With DFT-r2SCAN, we obtain for Ta2MoC3 in C2/m, #12 (under uniaxial strain of +0.75% in the [001] direction) a distance from Ta to its farthest first-shell neighbor of 2.262 Å and a mean lateral strain ε_lat of -0.193 %. With RPBE, we obtain for Sr2RuBiO6 in Fm-3m, #225 (remark: not the ground state) a net spin moment of 0.30 Bohr magnetons per atom.